Compound	System	Functional	Remark	Final-state contribution to the O 1s core-level shift relative to the substrate peak [eV]
hydroxylated wurtzite ZnO(0001), with 5.6 bridging OH per nm²	surface O atom (bonded to 2 Zn, and to Zn of the adsorbate; 0.2 Å above the adsorbate-free surface's top heavy atom) beside the adsorbed product of the step O-ZnMe* + H2O → O-Zn(OH)* + CH4 (earlier: ZnMe2 binds at O-H and loses Me as CH4), coverage 0.92 per nm²	r2SCAN ΔSCF on r2SCAN+rVV10 geometries	its lab check passed, but had no case like this; the slab has an unscreened polarization field; the product may have lower forms	-0.10